Computed values

[PBE+D3] Na2LiAlH6 in Fm-3m, Pb substituting for Li, 1 in 4 (remark: doubtful): net spin magnetization integrated over the cell = 0.405 μB, largest single-site spin moment (m_max) = 0.169 μB